monoclinic Cu₃AgIn in #8, at 10 GPa | PET-OMAD-S (machine-learned potential) (remark: doubtful: it relaxed to a cell whose proportions differ from the given one's by over 8%) | frequency of the lowest Γ-point optical mode (negative values denote imaginary frequencies): 105.8 cm⁻¹
Tl3BiS4 in I4/mmm | DFT (PBEsol) | E_f: -0.29 eV per atom
Ti2As in P4/nmm, on the lattice of Sc2As | DFT (PBEsol) (remark: without LO-TO splitting) | highest Γ-point phonon frequency: 275 cm⁻¹
triclinic Mg₂SnPbPAs₃ in #1 | DFT (PBEsol) | volume: 27.5 Å^3/atom